Relaxed structures from a DFT study of interstitial C in a stack of monoclinic HfO2(010) between TiN(001) electrodes with 7.5 more O per nm²

They can include metastable forms and reference structures, such as a clean host or a free molecule. Learned potentials proposed many of the starting structures, and made any amorphous part.

A periodic cell (CHf56N60O128Ti60), relaxed in r2SCAN:
305
Lattice="10.59 0 0 3.6134 10.0883 0 0.1705 -0.6816 30.7804" pbc="T T T"
Ti 1.575 4.257 0.026
Ti 3.881 5.974 0.032
Ti 12.748 8.479 0.034
Ti 3.283 1.729 0.152
N 10.091 4.827 0.203
N 5.952 5.481 0.239
N 12.432 6.381 0.25
N 8.288 7.24 0.15
N 9.564 0.387 0.336
N 5.302 1.45 0.346
N 1.222 2.17 0.313
N 7.59 3.087 0.329
N 3.587 3.862 0.292
N 4.255 7.981 0.333
N 10.71 8.888 0.251
N 6.575 9.712 0.338
Ti 10.018 4.73 2.123
Ti 8.316 7.23 2.091
Ti 7.691 3.023 2.248
Ti 10.653 8.909 2.244
N 0.918 0.058 2.349
Ti 9.454 0.498 2.272
N 7.39 0.915 2.253
Ti 5.348 1.339 2.305
N 3.264 1.757 2.337
Ti 1.165 2.194 2.3
N 12.093 4.284 2.266
N 8.015 5.15 2.287
Ti 5.976 5.545 2.257
N 3.9 5.952 2.3
Ti 12.406 6.377 2.312
Ti 4.243 8.048 2.346
N 12.743 8.478 2.315
N 8.638 9.311 2.338
Ti 6.592 9.704 2.321
N 9.741 2.613 2.378
N 5.635 3.453 2.381
Ti 3.618 3.854 2.356
N 10.349 6.808 2.355
N 6.289 7.615 2.367
Ti 3.274 1.763 4.444
Ti 12.073 4.303 4.422
N 10.052 4.712 4.424
Ti 10.351 6.78 4.439
N 4.211 8.053 4.44
Ti 12.715 8.461 4.434
N 10.688 8.888 4.437
N 6.586 9.736 4.438
Ti 0.889 0.086 4.49
N 9.434 0.501 4.456
Ti 7.395 0.923 4.487
N 5.33 1.338 4.459
N 1.21 2.187 4.453
Ti 9.739 2.65 4.453
N 7.699 3.031 4.46
Ti 5.654 3.447 4.488
N 3.57 3.864 4.461
Ti 8.032 5.112 4.477
N 5.971 5.53 4.46
Ti 3.895 5.956 4.468
N 12.412 6.385 4.457
N 8.325 7.219 4.472
Ti 6.304 7.618 4.488
Ti 8.647 9.295 4.454
N 0.919 0.073 6.542
N 9.745 2.62 6.547
Ti 4.176 8.022 6.516
N 12.738 8.483 6.539
N 8.644 9.317 6.521
Ti 6.637 9.75 6.514
Ti 9.418 0.493 6.601
N 7.384 0.884 6.625
Ti 5.324 1.325 6.637
N 3.274 1.768 6.557
Ti 1.168 2.275 6.635
Ti 7.723 2.994 6.565
N 5.637 3.441 6.626
Ti 3.564 3.858 6.588
N 12.078 4.307 6.581
N 8.023 5.121 6.595
Ti 5.98 5.539 6.606
N 3.891 5.951 6.627
Ti 12.4 6.378 6.623
N 10.361 6.801 6.579
N 6.271 7.634 6.622
Ti 10.688 8.886 6.604
Ti 8.345 7.227 6.697
Ti 10.043 4.729 6.906
Ti 0.995 -0.054 8.526
N 5.279 1.306 8.638
N 1.286 2.152 8.591
N 7.646 2.713 8.628
N 3.569 3.91 8.613
N 4.197 8.052 8.617
N 10.681 8.861 8.625
N 6.592 9.749 8.567
N 9.472 0.346 8.736
N 10.095 5.005 8.739
N 5.953 5.594 8.697
N 12.451 6.477 8.675
N 8.27 7.407 8.694
Ti 6.195 7.67 8.846
Ti 7.399 0.679 8.879
Ti 5.59 3.512 8.885
Ti 3.9 5.97 8.869
Ti 3.221 1.84 9.224
Ti 10.484 6.912 9.274
Ti 12.849 8.432 9.297
Ti 8.328 9.575 9.396
Ti 12.117 4.127 9.454
Ti 7.992 5.568 9.533
C 7.999 3.52 9.573
Ti 10.342 1.652 10.141
O 1.212 0.421 10.391
O 3.843 0.788 10.749
O 2.688 2.993 10.673
O 8.473 3.083 10.724
O 5.516 3.32 10.66
O 10.861 3.3 10.74
O 7.277 0.609 10.761
O 3.967 5.856 10.835
O 11.407 7.828 10.802
O 6.1 7.967 10.811
O 9.327 6.199 10.897
O 11.997 5.34 10.989
O 3.155 8.35 10.974
O 7 5.491 11.13
O 8.67 8.691 11.05
O 9.759 0.852 11.593
Hf 4.811 9.167 11.924
Hf 5.207 4.778 12.01
Hf 10.332 9.156 12.023
Hf 10.306 4.787 12.059
Hf 12.93 6.8 12.105
Hf 7.585 7.147 12.217
Hf 3.067 1.916 12.348
Hf 8.204 1.85 12.428
O 1.476 0.801 13.004
O 6.692 0.742 13.185
O 4.46 3.26 13.27
O 9.719 3.256 13.328
O 11.413 5.883 13.324
O 6.146 6.009 13.333
O 3.518 5.686 13.434
O 8.783 5.72 13.445
O 3.685 8.255 13.442
O 11.675 8.346 13.41
O 6.344 8.475 13.387
O 1.86 3.223 13.496
O 7.086 3.275 13.487
O 9.013 8.262 13.481
O 4.078 0.827 13.771
O 9.198 0.92 13.992
Hf 11.017 1.93 14.422
Hf 5.693 1.964 14.485
Hf 4.927 7.017 14.558
Hf 10.237 6.98 14.567
Hf 3.068 4.186 14.871
Hf 8.375 4.182 14.881
Hf 12.888 9.237 14.924
Hf 7.609 9.262 14.93
O 0.449 0.183 15.544
O 4.747 5.289 15.647
O 5.689 0.236 15.652
O 10.03 5.285 15.666
O 1.642 2.811 15.985
O 4.29 2.832 15.967
O 6.955 2.822 16
O 9.603 2.835 15.998
O 6.175 7.894 15.962
O 11.462 7.885 15.977
O 3.517 7.847 16.067
O 8.816 7.85 16.058
O 7.421 5.319 16.279
O 12.709 5.314 16.268
O 3.052 0.231 16.399
O 8.381 0.185 16.47
Hf 5.746 4.228 17.053
Hf 11.033 4.202 17.054
Hf 4.934 9.271 17.077
Hf 10.234 9.273 17.098
Hf 3.044 1.96 17.491
Hf 8.352 1.953 17.5
Hf 7.531 6.989 17.505
Hf 12.815 6.983 17.511
O 1.316 0.907 18.166
O 6.628 0.905 18.197
O 5.816 5.935 18.197
O 11.11 5.923 18.2
O 4.479 3.34 18.512
O 9.775 3.336 18.53
O 1.834 3.351 18.615
O 7.128 3.357 18.62
O 3.66 8.39 18.566
O 6.313 8.384 18.604
O 8.957 8.389 18.566
O 11.608 8.367 18.63
O 3.173 5.923 18.942
O 8.465 5.924 18.945
O 3.964 0.909 18.985
O 9.262 0.907 19.007
Hf 5.698 1.964 19.654
Hf 10.992 1.954 19.657
Hf 4.881 7.004 19.652
Hf 10.177 6.996 19.658
Hf 3.11 4.214 20.085
Hf 8.402 4.212 20.088
Hf 7.583 9.264 20.084
Hf 12.877 9.26 20.096
O 0.405 0.227 20.766
O 5.688 0.238 20.773
O 4.822 5.293 20.793
O 10.115 5.286 20.795
O 1.681 2.826 21.13
O 6.971 2.831 21.137
O 6.153 7.869 21.118
O 11.445 7.864 21.138
O 4.326 2.834 21.182
O 9.621 2.824 21.18
O 3.512 7.878 21.227
O 8.804 7.88 21.206
O 7.461 5.293 21.528
O 12.763 5.288 21.526
O 3.042 0.224 21.566
O 8.334 0.225 21.57
Hf 5.765 4.228 22.234
Hf 11.058 4.212 22.225
Hf 4.938 9.259 22.254
Hf 10.227 9.266 22.253
Hf 3.064 1.942 22.664
Hf 8.351 1.942 22.675
Hf 7.542 7.017 22.67
Hf 12.835 7 22.681
O 1.339 0.883 23.378
O 6.629 0.884 23.402
O 11.186 5.877 23.45
O 5.886 5.895 23.472
O 4.492 3.349 23.687
O 9.781 3.347 23.673
O 6.335 8.399 23.732
O 8.976 8.399 23.741
O 1.831 3.319 23.76
O 7.117 3.322 23.767
O 3.683 8.4 23.781
O 11.623 8.382 23.761
O 8.575 5.921 24.02
O 9.267 0.89 24.142
O 3.267 5.925 24.056
O 3.986 0.914 24.15
Hf 10.973 1.96 24.828
Hf 4.916 7.033 24.846
Hf 10.214 7.003 24.817
Hf 5.68 1.969 24.86
Hf 3.057 4.225 25.165
Hf 8.329 4.263 25.167
Hf 7.541 9.295 25.304
Hf 12.857 9.266 25.315
O 5.555 0.32 26.119
O 10.828 0.338 26.055
O 9.539 2.953 26.221
O 6.143 8.001 26.215
O 1.623 2.802 26.33
O 6.896 2.881 26.331
O 4.301 3.012 26.278
O 9.821 5.494 26.264
O 4.496 5.553 26.293
O 8.83 7.938 26.299
O 11.499 7.88 26.254
O 7.195 5.35 26.404
O 12.464 5.258 26.393
O 3.549 7.972 26.45
O 8.14 0.288 26.68
O 2.877 0.381 26.659
Hf 10.255 9.118 27.333
Hf 4.988 9.29 27.354
Hf 10.981 4.164 27.518
Hf 5.703 4.416 27.59
Hf 8.307 2.074 27.666
Hf 2.806 6.464 27.72
Hf 8.293 6.509 27.742
Hf 3.165 2.118 27.786
O 10.023 2.629 28.606
O 11.659 5.706 28.642
O 4.925 2.815 28.71
O 6.592 5.926 28.715
O 9.946 7.49 28.744
O 0.609 0.307 28.945
O 1.923 3.297 28.904
O 7.252 3.404 28.912
O 9.235 5.044 28.85
O 4.039 5.354 28.89
O 7.67 8.138 28.901
O 13 7.93 29.037
O 5.242 8.186 29.044
O 6.316 -0.161 29.12
O 3.301 0.752 29.186
O 8.527 0.79 29.22
Ti 10.228 1.417 30.036
Ti 10.573 6.13 30.137
Ti 6.415 7.084 30.247
Ti 8.879 8.605 30.219
Ti 8.196 4.337 30.419
Ti 5.762 2.829 30.457
Ti 4.8 9.291 30.556
Ti 7.485 0.305 30.685

A periodic cell (CHf56N60O128Ti60), relaxed in r2SCAN:
305
Lattice="10.59 0 0 3.6134 10.0883 0 0.1705 -0.6816 30.7804" pbc="T T T"
Ti 1.575 4.227 0.028
Ti 3.888 5.941 0.025
Ti 12.766 8.445 0.032
Ti 3.295 1.683 0.143
N 8.294 7.202 0.138
N 10.099 4.781 0.193
N 5.956 5.429 0.226
N 12.437 6.346 0.24
N 10.717 8.861 0.244
N 9.566 0.357 0.333
N 5.307 1.394 0.345
N 1.226 2.132 0.306
N 7.593 3.044 0.32
N 3.601 3.821 0.284
N 4.262 7.948 0.319
N 6.578 9.685 0.329
Ti 10.025 4.683 2.121
Ti 8.326 7.188 2.078
Ti 7.705 2.973 2.206
Ti 5.99 5.484 2.242
Ti 10.657 8.872 2.231
N 0.925 0.017 2.347
Ti 9.459 0.455 2.276
N 7.402 0.872 2.26
Ti 5.357 1.299 2.315
N 3.269 1.715 2.332
Ti 1.177 2.145 2.287
Ti 3.62 3.813 2.337
N 12.104 4.238 2.254
N 8.024 5.103 2.263
N 3.908 5.904 2.279
Ti 12.414 6.339 2.302
N 10.354 6.771 2.343
N 6.301 7.567 2.34
Ti 4.253 8.005 2.337
N 12.749 8.439 2.307
N 8.649 9.263 2.323
Ti 6.601 9.663 2.312
N 9.748 2.568 2.377
N 5.647 3.407 2.38
Ti 3.281 1.7 4.438
N 1.22 2.13 4.443
N 3.579 3.812 4.443
Ti 12.07 4.28 4.404
N 10.059 4.67 4.414
N 5.981 5.478 4.433
Ti 3.898 5.919 4.436
N 12.412 6.34 4.442
Ti 10.356 6.747 4.427
Ti 6.325 7.574 4.437
N 4.226 8.001 4.427
Ti 12.721 8.403 4.424
N 10.696 8.847 4.433
N 6.599 9.681 4.441
Ti 0.913 0.006 4.475
N 9.447 0.443 4.467
Ti 7.398 0.876 4.502
N 5.342 1.288 4.469
Ti 9.751 2.599 4.462
N 7.708 2.982 4.48
Ti 5.679 3.369 4.49
Ti 8.052 5.045 4.474
N 8.333 7.169 4.453
Ti 8.658 9.275 4.451
N 3.276 1.717 6.543
N 9.806 2.591 6.48
N 12.077 4.263 6.546
N 8.037 5.096 6.528
N 6.299 7.554 6.542
Ti 4.231 7.927 6.494
N 12.751 8.409 6.525
N 8.655 9.253 6.527
Ti 6.643 9.661 6.535
N 0.941 -0.01 6.573
Ti 9.467 0.348 6.629
Ti 5.306 1.29 6.611
Ti 1.184 2.224 6.639
Ti 7.798 2.924 6.644
N 5.63 3.394 6.594
Ti 3.551 3.82 6.571
Ti 5.977 5.493 6.585
N 3.884 5.888 6.581
Ti 12.411 6.347 6.612
N 10.356 6.771 6.56
N 7.407 0.855 6.66
Ti 8.315 7.173 6.722
Ti 10.67 8.841 6.681
Ti 10.06 4.728 6.896
N 5.232 1.342 8.637
N 1.275 2.167 8.564
N 3.494 3.89 8.592
N 5.867 5.49 8.576
N 4.305 7.901 8.618
N 10.664 8.854 8.637
N 6.611 9.588 8.577
Ti 4.643 9.8 8.581
N 9.552 0.083 8.673
N 12.471 6.394 8.669
N 8.242 7.202 8.737
C 7.595 3.096 8.834
Ti 5.638 3.428 8.844
N 10.058 5.024 8.769
Ti 3.851 5.9 8.805
Ti 7.402 0.849 8.877
N 8.674 2.405 8.886
Ti 3.115 1.967 9.234
Ti 6.333 7.336 9.235
Ti 12.718 8.364 9.308
Ti 10.186 6.971 9.35
Ti 12.035 4.277 9.477
Ti 8.275 9.729 9.464
Ti 8.111 4.974 9.776
Ti 10.298 1.727 9.924
O 1.166 0.414 10.331
O 3.806 0.849 10.739
O 2.631 3.048 10.692
O 10.792 3.341 10.665
O 5.519 3.415 10.679
O 7.237 0.717 10.75
O 3.914 5.911 10.778
O 6.814 5.924 10.801
O 11.353 7.848 10.792
O 11.976 5.355 11.035
O 9.318 6.24 10.983
O 6.084 8.162 10.953
O 13.67 8.421 10.978
O 8.705 8.73 11.026
O 8.407 3.84 11.222
O 9.685 1.092 11.457
Hf 4.723 9.263 11.942
Hf 5.122 4.848 11.966
Hf 10.349 9.263 12.029
Hf 10.251 4.761 12.071
Hf 12.871 6.861 12.138
Hf 7.601 7.23 12.257
Hf 3.055 1.979 12.369
Hf 8.194 2.048 12.386
O 1.444 0.87 12.991
O 6.697 0.862 13.162
O 6.132 6.058 13.227
O 4.443 3.322 13.262
O 11.38 5.933 13.344
O 9.729 3.319 13.443
O 3.508 5.729 13.408
O 11.672 8.408 13.39
O 1.852 3.27 13.509
O 8.727 5.802 13.507
O 3.663 8.284 13.451
O 9.025 8.357 13.479
O 6.338 8.517 13.463
O 7.063 3.357 13.588
O 4.066 0.883 13.778
O 9.215 0.956 13.922
Hf 11.004 1.978 14.448
Hf 5.694 2.024 14.498
Hf 4.948 7.065 14.541
Hf 10.22 7.024 14.568
Hf 3.065 4.238 14.873
Hf 8.371 4.23 14.935
Hf 12.879 9.304 14.917
Hf 7.607 9.319 14.954
O 0.436 0.225 15.552
O 4.77 5.329 15.616
O 5.696 0.291 15.657
O 10.028 5.343 15.704
O 1.641 2.859 15.998
O 4.279 2.886 15.975
O 9.603 2.87 16.039
O 6.167 7.926 15.988
O 11.459 7.934 15.971
O 6.947 2.86 16.053
O 3.519 7.885 16.057
O 8.804 7.905 16.069
O 7.409 5.368 16.312
O 12.717 5.356 16.279
O 3.041 0.276 16.409
O 8.373 0.24 16.465
Hf 11.032 4.243 17.071
Hf 5.734 4.273 17.065
Hf 4.924 9.302 17.081
Hf 10.234 9.313 17.101
Hf 3.036 2.003 17.501
Hf 8.344 1.994 17.521
Hf 7.525 7.037 17.521
Hf 12.816 7.029 17.508
O 1.309 0.943 18.172
O 6.629 0.933 18.218
O 5.806 5.975 18.21
O 11.116 5.962 18.212
O 4.474 3.375 18.522
O 1.829 3.387 18.626
O 7.117 3.395 18.642
O 9.772 3.375 18.553
O 3.654 8.424 18.567
O 6.304 8.426 18.618
O 8.955 8.425 18.575
O 11.604 8.407 18.63
O 3.168 5.959 18.947
O 3.96 0.943 18.992
O 9.26 0.938 19.019
O 8.46 5.96 18.958
Hf 5.693 1.995 19.663
Hf 10.989 1.982 19.665
Hf 4.873 7.036 19.661
Hf 10.174 7.026 19.663
Hf 3.108 4.249 20.089
Hf 8.4 4.244 20.097
Hf 7.581 9.297 20.09
Hf 12.872 9.29 20.1
O 0.401 0.253 20.774
O 5.681 0.27 20.787
O 4.817 5.323 20.803
O 10.112 5.318 20.807
O 1.679 2.849 21.137
O 6.968 2.854 21.15
O 6.151 7.892 21.127
O 11.443 7.889 21.142
O 4.322 2.864 21.189
O 9.618 2.851 21.191
O 3.506 7.905 21.231
O 8.8 7.909 21.213
O 7.454 5.318 21.536
O 12.757 5.313 21.531
O 3.035 0.249 21.57
O 8.327 0.249 21.574
Hf 5.762 4.25 22.238
Hf 11.054 4.232 22.228
Hf 4.934 9.28 22.256
Hf 10.223 9.287 22.256
Hf 3.063 1.963 22.667
Hf 8.349 1.962 22.679
Hf 7.54 7.039 22.674
Hf 12.833 7.021 22.683
O 1.34 0.9 23.385
O 6.631 0.898 23.412
O 5.886 5.912 23.479
O 11.187 5.892 23.456
O 4.493 3.363 23.693
O 9.781 3.363 23.681
O 6.331 8.417 23.736
O 8.974 8.415 23.747
O 1.829 3.337 23.763
O 7.114 3.339 23.773
O 3.681 8.415 23.784
O 11.619 8.398 23.762
O 8.573 5.934 24.022
O 9.267 0.903 24.143
O 3.266 5.94 24.058
O 3.985 0.929 24.152
Hf 10.973 1.969 24.828
Hf 4.915 7.047 24.848
Hf 10.211 7.013 24.817
Hf 5.679 1.979 24.862
Hf 3.059 4.237 25.163
Hf 8.332 4.273 25.167
Hf 7.54 9.305 25.303
Hf 12.855 9.275 25.312
O 5.549 0.329 26.125
O 10.823 0.348 26.059
O 9.54 2.962 26.224
O 6.144 8.008 26.216
O 1.627 2.805 26.33
O 6.899 2.884 26.334
O 4.303 3.025 26.283
O 9.821 5.501 26.267
O 4.497 5.563 26.297
O 8.825 7.941 26.302
O 11.498 7.885 26.252
O 12.462 5.262 26.39
O 7.192 5.354 26.402
O 3.546 7.979 26.45
O 8.132 0.291 26.672
O 2.87 0.389 26.654
Hf 10.252 9.117 27.325
Hf 4.985 9.294 27.352
Hf 10.986 4.157 27.516
Hf 5.706 4.409 27.584
Hf 8.315 2.068 27.662
Hf 2.819 6.456 27.714
Hf 8.298 6.503 27.739
Hf 3.169 2.116 27.782
O 10.033 2.609 28.602
O 11.667 5.698 28.638
O 4.94 2.792 28.701
O 6.6 5.912 28.717
O 9.951 7.477 28.743
O 9.245 5.029 28.842
O 0.603 0.292 28.947
O 1.926 3.284 28.904
O 7.264 3.391 28.913
O 4.043 5.328 28.881
O 7.674 8.127 28.901
O 13.012 7.914 29.038
O 5.244 8.174 29.034
O 6.326 -0.179 29.119
O 3.305 0.737 29.175
O 8.534 0.77 29.211
Ti 10.222 1.408 30.044
Ti 10.583 6.113 30.126
Ti 6.415 7.076 30.237
Ti 8.885 8.585 30.223
Ti 5.774 2.798 30.442
Ti 8.212 4.329 30.411
Ti 4.791 9.276 30.545
Ti 7.498 0.253 30.669

A periodic cell (CHf56N60O128Ti60), relaxed in r2SCAN:
305
Lattice="10.59 0 0 3.6134 10.0883 0 0.1705 -0.6816 30.7804" pbc="T T T"
Ti 1.571 4.233 0.042
Ti 3.891 5.954 0.029
Ti 12.772 8.468 0.042
Ti 3.303 1.708 0.155
N 10.101 4.783 0.216
N 5.957 5.451 0.243
N 8.311 7.221 0.16
N 9.57 0.375 0.346
N 1.236 2.149 0.322
N 7.619 3.053 0.331
N 3.608 3.839 0.296
N 12.445 6.365 0.258
N 4.268 7.966 0.333
N 10.722 8.88 0.263
N 6.593 9.699 0.346
N 5.321 1.417 0.363
Ti 8.335 7.217 2.107
Ti 7.717 2.994 2.231
Ti 10.046 4.701 2.18
Ti 6.001 5.521 2.246
Ti 9.466 0.491 2.29
N 7.41 0.894 2.281
Ti 5.374 1.302 2.323
N 3.284 1.734 2.347
Ti 1.188 2.165 2.307
N 12.118 4.26 2.268
N 8.028 5.124 2.278
N 3.914 5.931 2.304
Ti 12.417 6.352 2.301
Ti 4.261 8.024 2.348
N 12.76 8.455 2.325
Ti 10.669 8.883 2.263
Ti 6.619 9.673 2.328
N 0.937 0.036 2.358
N 9.76 2.583 2.386
N 5.657 3.428 2.39
Ti 3.625 3.84 2.352
N 10.371 6.79 2.358
N 6.309 7.592 2.367
N 8.659 9.287 2.364
Ti 12.11 4.272 4.424
N 10.07 4.685 4.45
N 5.976 5.508 4.448
Ti 10.384 6.769 4.449
N 4.231 8.033 4.442
Ti 12.748 8.427 4.442
N 6.605 9.71 4.45
Ti 0.923 0.052 4.497
N 9.464 0.468 4.461
Ti 7.417 0.911 4.537
N 5.353 1.312 4.48
Ti 3.301 1.724 4.453
N 1.235 2.156 4.469
Ti 9.767 2.601 4.469
N 7.718 3.006 4.465
Ti 5.67 3.404 4.486
N 3.6 3.832 4.459
Ti 8.036 5.088 4.459
Ti 3.904 5.944 4.474
N 12.431 6.361 4.463
N 8.346 7.192 4.47
Ti 6.308 7.601 4.489
N 10.713 8.869 4.45
Ti 8.664 9.288 4.51
N 3.305 1.732 6.525
N 8.011 5.107 6.522
Ti 4.198 7.987 6.518
N 12.763 8.447 6.541
Ti 6.648 9.716 6.528
N 0.949 0.036 6.568
Ti 9.465 0.5 6.598
Ti 5.341 1.329 6.63
Ti 1.232 2.23 6.643
N 9.782 2.591 6.596
Ti 7.754 2.987 6.582
N 5.662 3.411 6.625
Ti 3.564 3.836 6.57
N 12.102 4.272 6.595
Ti 10.062 4.677 6.629
Ti 5.992 5.504 6.588
N 3.897 5.929 6.627
N 10.378 6.788 6.581
Ti 8.349 7.158 6.616
N 6.29 7.604 6.622
Ti 10.737 8.864 6.595
N 7.422 0.887 6.678
Ti 12.398 6.34 6.684
N 8.671 9.28 6.654
Ti 1.018 -0.132 8.57
N 1.444 2.066 8.634
N 3.641 3.892 8.589
N 4.212 8.007 8.642
N 10.741 8.881 8.647
N 6.642 9.68 8.634
N 9.524 0.305 8.665
N 5.322 1.281 8.73
N 7.641 3.164 8.677
N 9.811 5.005 8.658
N 5.944 5.549 8.661
N 12.438 6.414 8.702
N 8.279 7.199 8.696
Ti 7.535 0.727 8.822
Ti 3.954 6.011 8.805
Ti 5.53 3.401 8.889
Ti 6.25 7.679 8.916
Ti 8.634 9.278 8.899
Ti 10.322 6.916 9.331
Ti 12.806 8.374 9.316
Ti 3.331 1.484 9.42
O 10.499 4.038 9.449
Ti 7.85 5.363 9.443
Ti 1.927 4.06 9.491
Ti 10.371 1.897 9.732
C 8.438 2.863 9.666
O 0.83 0.376 10.44
O 2.68 2.971 10.75
O 5.482 3.294 10.672
O 8.858 8.801 10.734
O 7.722 0.636 10.837
O 8.235 3.573 10.788
O 3.914 5.846 10.812
O 11.374 7.715 10.794
O 6.116 7.998 10.817
O 9.289 6.115 10.883
O 3.493 0.658 11.015
O 13.666 8.371 11.022
O 12.023 5.106 11.067
O 6.87 5.581 11.061
O 10.313 2.446 11.469
Hf 10.256 4.609 11.937
Hf 4.837 9.178 11.916
Hf 5.161 4.785 11.987
Hf 10.385 9.226 11.952
Hf 12.871 6.731 12.088
Hf 7.575 7.113 12.207
Hf 8.298 1.996 12.397
Hf 2.993 1.939 12.48
O 1.439 0.773 13.078
O 6.73 0.812 13.126
O 11.284 5.85 13.219
O 4.446 3.298 13.313
O 6.109 6.006 13.307
O 9.025 8.32 13.346
O 3.718 8.272 13.438
O 11.676 8.319 13.36
O 6.377 8.453 13.393
O 7.106 3.288 13.451
O 9.664 3.377 13.531
O 3.465 5.7 13.454
O 8.69 5.772 13.46
O 1.797 3.26 13.552
O 9.346 0.819 13.651
O 4.078 0.863 13.803
Hf 10.978 1.972 14.433
Hf 5.712 1.978 14.457
Hf 10.207 6.986 14.476
Hf 4.922 7.031 14.551
Hf 3.06 4.207 14.908
Hf 8.335 4.245 14.91
Hf 12.882 9.232 14.872
Hf 7.591 9.279 14.923
O 0.356 0.244 15.585
O 5.677 0.255 15.624
O 4.719 5.321 15.666
O 9.999 5.331 15.674
O 11.439 7.901 15.927
O 1.624 2.833 16.011
O 9.572 2.846 16.019
O 4.28 2.853 15.986
O 6.93 2.87 15.98
O 3.48 7.878 16.038
O 6.138 7.923 15.968
O 8.783 7.876 16.008
O 8.324 0.25 16.337
O 12.678 5.339 16.269
O 7.376 5.369 16.308
O 3.016 0.257 16.374
Hf 10.222 9.279 17.049
Hf 11.001 4.23 17.051
Hf 5.722 4.251 17.066
Hf 4.899 9.304 17.066
Hf 3.026 1.98 17.492
Hf 8.331 1.962 17.489
Hf 7.505 7.028 17.506
Hf 12.792 7.006 17.5
O 1.314 0.919 18.181
O 6.619 0.906 18.177
O 11.093 5.947 18.199
O 5.799 5.957 18.214
O 4.463 3.359 18.525
O 9.755 3.357 18.536
O 8.94 8.406 18.537
O 1.814 3.371 18.618
O 7.112 3.364 18.608
O 3.64 8.405 18.551
O 6.288 8.413 18.606
O 11.591 8.398 18.598
O 3.151 5.942 18.934
O 8.443 5.948 18.943
O 3.959 0.92 18.973
O 9.258 0.908 18.966
Hf 5.688 1.97 19.642
Hf 10.155 7.017 19.646
Hf 10.976 1.976 19.652
Hf 4.858 7.024 19.651
Hf 3.094 4.231 20.082
Hf 8.385 4.232 20.081
Hf 7.564 9.281 20.078
Hf 12.858 9.276 20.085
O 0.378 0.246 20.765
O 5.673 0.251 20.766
O 4.798 5.313 20.798
O 10.096 5.306 20.79
O 1.665 2.839 21.13
O 6.955 2.846 21.128
O 6.134 7.883 21.119
O 11.429 7.882 21.12
O 4.312 2.846 21.179
O 9.602 2.839 21.175
O 3.489 7.898 21.221
O 8.784 7.897 21.198
O 7.442 5.306 21.526
O 12.744 5.303 21.524
O 3.023 0.241 21.556
O 8.312 0.244 21.553
Hf 5.749 4.239 22.228
Hf 11.04 4.226 22.219
Hf 4.919 9.274 22.248
Hf 10.212 9.277 22.246
Hf 3.051 1.955 22.662
Hf 8.336 1.954 22.67
Hf 7.524 7.029 22.668
Hf 12.82 7.011 22.678
O 1.327 0.894 23.377
O 6.615 0.893 23.398
O 11.168 5.889 23.445
O 5.87 5.906 23.471
O 4.481 3.358 23.688
O 9.768 3.357 23.671
O 6.319 8.411 23.73
O 8.961 8.408 23.738
O 1.818 3.332 23.759
O 7.104 3.331 23.766
O 3.668 8.41 23.777
O 11.608 8.393 23.75
O 8.557 5.929 24.022
O 9.254 0.9 24.135
O 3.25 5.936 24.058
O 3.971 0.924 24.152
Hf 10.962 1.97 24.826
Hf 4.902 7.043 24.845
Hf 10.196 7.011 24.814
Hf 5.669 1.976 24.86
Hf 3.048 4.23 25.166
Hf 8.321 4.267 25.168
Hf 7.524 9.302 25.305
Hf 12.842 9.274 25.308
O 5.539 0.326 26.12
O 10.812 0.347 26.053
O 9.534 2.959 26.223
O 11.481 7.89 26.243
O 6.124 8.012 26.213
O 1.62 2.806 26.329
O 6.892 2.884 26.333
O 4.295 3.019 26.282
O 9.816 5.499 26.267
O 4.492 5.559 26.296
O 8.812 7.94 26.304
O 12.459 5.263 26.396
O 7.194 5.353 26.41
O 3.531 7.978 26.451
O 8.124 0.292 26.674
O 2.862 0.385 26.668
Hf 10.242 9.121 27.328
Hf 4.968 9.298 27.359
Hf 10.983 4.162 27.523
Hf 5.706 4.417 27.593
Hf 8.309 2.072 27.669
Hf 2.812 6.458 27.723
Hf 8.299 6.503 27.75
Hf 3.168 2.118 27.791
O 10.027 2.62 28.606
O 11.668 5.7 28.65
O 4.94 2.806 28.709
O 6.593 5.925 28.72
O 9.956 7.486 28.75
O 1.925 3.287 28.912
O 7.266 3.399 28.925
O 9.25 5.038 28.86
O 4.043 5.341 28.89
O 7.679 8.129 28.912
O 0.611 0.313 28.959
O 13.014 7.92 29.046
O 5.25 8.193 29.047
O 6.328 -0.169 29.125
O 3.322 0.748 29.19
O 8.542 0.771 29.212
Ti 10.217 1.427 30.06
Ti 10.585 6.128 30.145
Ti 6.421 7.09 30.246
Ti 8.891 8.594 30.234
Ti 8.245 4.323 30.438
Ti 5.784 2.816 30.454
Ti 4.803 9.3 30.561
Ti 7.506 0.267 30.676
